First-principles data

formula & space group & system & theory & remark & result & experiment \\
\hline
sudovikovite (PtSe2) & - & - & r2SCAN+D4 & - & shear elastic modulus 28 GPa; Young's modulus E 69 GPa & - \\
Ta2Mo3 intermetallic & No. 139 & (103) face & r2SCAN+rVV10 & - & E_vac − EF 4.36 eV & - \\
Nd1 Sb3 Se6 & No. 11 & native neodymium interstitial & a hydrogen-like model (on r2SCAN+rVV10's band mass) & a hydrogen-like estimate; 4f levels left out & donor ionisation energy EC − ED calculated with HSE06 0.00 eV & - \\
corundum-type In2O3 & R-3c & - & r2SCANh & - & magnetic moment 0.00 μB per atom & - \\
GeAs2Se4 & R-3m & interstitial Fe & the study of a defect (r2SCAN+rVV10, against HSE06's band edges) & - & defect formation energy (DFE) with EF at the center of the band gap, under defect-favoring growth conditions 1.33 eV; interstitial E_f at EF = Eg/2 (elemental chemical potential) 0.72 eV & - \\
Bi4MgTe7 (bismuth magnesium telluride) & No. 164 & - & r2SCAN+rVV10 & - & magnetic moment 0.00 μB per atom & - \\
Mg2TiRh3 intermetallic & No. 65 & - & DFT-r2SCAN & - & shear elastic modulus 78 GPa; Young's modulus E 199 GPa & - \\
K1 Li1 O5 Sm1 Ta1 & No. 129 & - & DFT-r2SCAN & 4f moments left out & magnetic moment 0.00 μB per atom & - \\
CaV3O6 (calcium vanadium oxide) & No. 71 & (110) face & RPBE & - & RPBE-calculated hydrogen adsorption energy ΔE_H* -0.54 eV & - \\
Sr9Ca17SnO27 (strontium calcium tin oxide) & No. 160 & - & DFT-r2SCAN & - & ΔHf -3.02 eV/atom & - \\
Y3RuCu2 intermetallic & No. 123 & - & DFT-r2SCAN & - & average energy of a set of vacancies 1.21 eV & - \\
CaO2 (calcium oxide) & No. 139 & - & DFT-HSE06 & - & magnetic moment 0.00 μB per atom & - \\
Cs2AgAl3F12 (cesium silver aluminum fluoride) & No. 166 & (01-12) face & band alignment in G0W0 (on r2SCAN's bands) & from the mean of two faces 0.6 eV apart; about 0.3 eV less on a face of like energy; a learned potential puts a cut that couldn't be used 0.06 J/m² lower & ionisation energy of the most stable surface (G₀W₀) 9.01 eV; G0W0 electron affinity 1.04 eV & - \\
Rh3Cu2Sb (rhodium copper antimonide) & No. 164 & (10-13) face & r2SCAN+rVV10 & - & surface energy per unit area 2.13 J m-2 & - \\
CaRh2O4 (calcium rhodium oxide) & No. 62 & - & r2SCAN+rVV10 & - & shear elastic modulus 89 GPa; Young's modulus E 234 GPa & - \\
SrRhSb (strontium rhodium antimonide) & No. 62 & - & DFT-r2SCAN & - & shear elastic modulus 30 GPa; Young's modulus E 79 GPa & - \\
La3In5 intermetallic & No. 63 & - & r2SCAN+rVV10 & - & elongation of the Wulff shape 1.04; degree of flatness of the equilibrium particle shape 1.032; largest {hkl} Wulff area fraction 36 %; Wulff-shape surface energy Σγ_hkl A_hkl/ΣA_hkl 1.05 J m-2; ΔEf (5 nm particle) -0.453 eV/atom; Wulff shape sphericity Ψ 0.97 & - \\
HfP2 & Pnma & - & DFT-r2SCAN & - & magnetic moment 0.00 μB per atom & - \\
Co2GaPb intermetallic & No. 225 & - & DFT-r2SCAN & - & ΔHf 0.38 eV/atom & - \\
As2 Ni3 O8 & No. 14 & neutral vacancy on the oxygen sublattice, oxygen chemical potential at its upper limit & r2SCAN+U & - & defect formation energy 2.70 eV & - \\
Ge4 O12 Ti1 Zr3(100) slab & No. 6 & - & DFT-r2SCAN & may be polar & surface energy per unit area 1.25 J m-2 & - \\
Mn1 O28 Sn3 Ti4 Y8 & No. 10 & - & r2SCANh & - & calculated band gap in the presence of spin-orbit coupling 3.59 eV; theoretical density 5.58 g/cm³; signed distance to the hull of all other phases (positive above) 8 meV/atom & - \\
Ni3Ga7 & Im-3m & - & DFT-r2SCAN & - & volume per atom 14.6 Å^3/atom & - \\
B1 O6 V3(011) slab & No. 62 & - & r2SCAN+U & - & surface energy per unit area 1.58 J m-2 & - \\
Ba2In intermetallic & No. 62 & - & r2SCAN+rVV10 & - & volume per atom 43.0 Å^3/atom & - \\
O7 Si2 Y2 & No. 11 & - & DFT-HSE06 & - & calculated minimum direct band gap 7.20 eV; theoretical density 4.06 g/cm³; signed distance to the hull of all other phases (positive above) 11 meV/atom & O7 Si2 Y2 (phase not stated): density 4.06 g/cm³ \\
Ca1 Ni1 O9 P2 V1 & No. 62 & - & r2SCAN+U & - & shear elastic modulus 51 GPa; Young's modulus E 129 GPa & - \\
Cu3 Sb1 Te4 & No. 121 & - & DFT-HSE06 & - & theoretical density 6.06 g/cm³; signed distance to the hull of all other phases (positive above) -14 meV/atom & - \\
Sr3Ga4O9 (strontium gallium oxide) & No. 2 & - & DD-RSH-CAM with spin-orbit coupling & - & calculated band gap 6.60 eV & - \\
Zr2Ti3Ge4 (zirconium titanium germanide) & No. 62 & - & DFT-r2SCAN & - & B0 141 GPa & - \\
La4Bi2O (lanthanum bismuth oxide) & No. 139 & - & r2SCAN+rVV10 & - & B0 65 GPa & - \\
F48 Ge3 Mn1 S8 & No. 12 & - & r2SCAN+rVV10 & - & ΔHf -2.10 eV/atom & - \\